First-principles data

MoOCl4 adsorbed on a full inhibitor layer of ethanol (bound by EtOH + OH* → C2H5O* + H2O; 3.4 per nm²) on amorphous SiO2 surface with an OH density of 4.1 nm⁻² (10 Pa gas pressure, 1.45 nm² cell) was studied in transition-state theory on rev-vdW-DF2//r2SCAN+rVV10 (remark: not checked against measurements; one patch of a glass that a learned potential made; the slab has a lower form; with estimated vibrations), where its log₁₀ of the equilibrium fractional surface coverage of the undissociated molecule at 400 °C, reactions excluded equals -9.2.